r²SCAN run on NiO2Sb (C2221), +3% uniaxial strain along [100], other dimensions held (remark: without LO-TO splitting) finished: top zone-centre optical mode = 563 1/cm
HSE06 run on Ba3Nb2O9Sr (P-3m1), -4.5% biaxial strain in the (10-10) plane, other dimensions held (remark: without LO-TO splitting) finished: top zone-centre optical mode = 915 1/cm
PBEsol run on AsCo4Ge3La2 (Amm2) (remark: without LO-TO splitting) finished: top zone-centre optical mode = 279 1/cm
LDA run on Al4AsBi3 (Pmm2) (remark: without LO-TO splitting) finished: top zone-centre optical mode = 342 1/cm